face-centered cubic Ni, (111)-oriented surface, 7.9 Å slab
functional: LDA
D(E) averaged from about 0.2 eV below to about 0.2 eV above E<sub>F</sub>: 1.733 states/eV per atom
spin polarization near the Fermi level: -80.73 %
largest on-site spin moment: 0.682 μB

B4 MgS
functional: r2SCAN
computed E<sub>g</sub>^dir: 4.161 eV

Al5PAs3Sb (space group Cm), (010) surface, 6.1 Å film
functional: r2SCAN
valence band maximum below the vacuum level: 5.46 eV

In2Al3GaSb2As4 (space group C2)
functional: r2SCAN
mass density: 4.786 g/cm^3
average nearest-neighbor distance: 2.544 Å
lattice parameter a: 5.971 Å
unit cell dimension b: 17.97 Å
unit cell dimension c: 5.971 Å
β (conventional cell): 90.43 °

cementite-type Pd<sub>3</sub>P, (010)-oriented surface, 11.1 Å slab
functional: PBEsol
surface energy: 1.49 J/m^2

NbWTe4 (space group P-6m2)
functional: SCAN
remark: doubtful
D(E) averaged from about 0.4 eV below to about 0.4 eV above E<sub>F</sub>: 0.439 states/eV per atom

ZnSiN2 (space group R3m)
functional: optB88-vdW
remark: doubtful: it includes the strain energy of another functional's geometry
formation energy from the elements: -0.75 eV atom⁻¹

Ru<sub>3</sub>CoNi<sub>2</sub>Al<sub>6</sub> (space group P-3m1)
functional: PBEsol
D(E) averaged from about 0.4 eV below to about 0.4 eV above E<sub>F</sub>: 0.269 states/eV per atom